DD-RSH-CAM predicts that Br$_{\mathrm{Se}}$ in magnesium zinc selenide MgZn$_7$Se$_8$ in F$\bar{4}$3m (an ordered alloy, on the 16e site with 3 Zn + 1 Mg neighbours at a mean 2.47 Å) has a nearest-neighbour distance d$_{NN}$ of Br (neighbour: Mg), charge +1 of 2.57 Å and an off-center displacement of Br (charge state +1) of 0.02 Å.